DFT results

With HISS, we obtain for a Ge dangling bond with two Ge back bonds and one O back bond near the Ge(001)/GeO₂ interface after F addition (in the germanium, 0.8 Å away from interface 1) (remark: one site in one model; shallow levels aren't counted; a lower structure may be missing) a stable charge state throughout the Ge band gap of 0.00 e. Calculations on gaseous BiF (name: bismuth monofluoride) with r²SCAN-D4//ωB97X-D3(BJ) (remark: not checked against measurements) yield a vertical IE of 8.49 eV, an adiabatic ionization energy (AIE) of 8.48 eV, a vertical electron affinity (VEA) of 1.22 eV, an EA (adiabatic) of 1.35 eV and a vertical detachment energy of the anion of 1.36 eV. Calculations on substitutional W (W_Si) in silicon (spin state with total moment 2 μB for defect charge 0 and 1 μB for defect charge -1) with DD-r²SCAN yield a (0/-1) charge transition level above the VBM of 1.08 eV and a (0/-1) charge transition level below the CBM of 0.06 eV. Calculations on the aqueous cleavage of the Si-O bond of Si(CH2SiH3)(OH)2-OSiH3 (a cluster model of a low-k film or a silane's monolayer) by H3PO4 (explicit solvation by 3 further H2O, 1 mol dm⁻³ etchant, associative mechanism as an alternative to the lowest route found) with LC-ωPBE-D3(BJ)/SMD//B3LYP-D4 (remark: this method missed its lab check) yield a maximum Gibbs energy rise from the reactants or any minimum to a later transition state at 25 °C of 82.2 kJ mol⁻¹.